When Pb substituting for As in gray As (R-3m) (under +2.4% of biaxial strain in the (0001) plane, 6.25% Pb) is calculated with rev-vdW-DF2, the calculated E_gap (HOMO-LUMO) is 0.000 eV.
We ran DFT (PBEsol) on FrLi2As (Pmmn) and found that its lowest optical phonon frequency at Γ (imaginary shown as negative) is 27.27 cm⁻¹.
When Mo_Ge in stannite copper cadmium germanium selenide (1/5 substitution) is calculated with DFT (PBEsol), the substitutional energy is 1.3 eV.
When Zn8SeTe7 (Pmm2) is calculated with TASK, the median of the optical transition energies is 5.877 eV.
When LaZnAl (C2/m) is calculated with PET-OMat-S (machine-learned potential), the ΔHf is -0.4 eV per atom.
We ran hybrid DFT (HSE06) on Mo2W6Cr (Immm) and found that its calculated energy gap is 0.0 eV.
When the Rb2TeO2F4(101) surface (I4/m) (slab thickness = 15.3 Å) is calculated with HISS+SOC, the calculated minimum vertical band gap is 6.430 eV.
When GaBAsSb (Pmm2) is calculated with optB88-vdW, the average DOS within approximately ±0.4 eV of the Fermi level is 0.076 states/eV per atom.
When Sb_Se (14-fold site) in La4N2Se3 (C2/c) (1/12 substitution) is calculated with N12, the calculated largest gap near EF is 0.992 eV and the calculated E_gap (HOMO-LUMO) is 0.040 eV.
When a 2D form of Ta2BSe2 is calculated with rVV10, the average DOS within approximately ±0.4 eV of the Fermi level is 0.342 states/eV per atom.
We ran WC on GaAl3AsPSb2 (Cm) (remark: doubtful: it includes the strain energy of another functional's geometry) and found that its enthalpy of mixing ΔH_mix from the Cm end members GaAl3As2Sb2 and GaAl3P2Sb2 is -2.924 meV/atom.
We ran rMS-RPBEl on the TaNbMo2(110) surface (P4/mmm) (slab thickness = 9.0 Å) and found that its E_vac − EF is 4.4 eV.
We ran EV93 on the (100) surface of CaZn2GaAl (I-4m2) (6.1 Å film) and found that its E_vac − EF is 3.3 eV.
We ran TASK on SrPb2O2Cl2 (C2/m) and found that its electron effective mass is 0.70 m₀.
When SnGeTe3 (Ima2) is calculated with DFT (PBEsol), the lowest optical phonon frequency at Γ (imaginary shown as negative) is 37.51 cm⁻¹.
When Ni5GeS2 (I4/mmm) is calculated with DFT (r2SCAN), the average DOS within approximately ±0.2 eV of the Fermi level is 0.620 states/eV per atom.